DFT results

Within r²SCAN+rVV10, Ca(OH)2·H2O (space group Pm) (species: H2O, start: crystal) is found to have a relative mass loss Δm/m_0 for the first H2O release step of 19.6 %.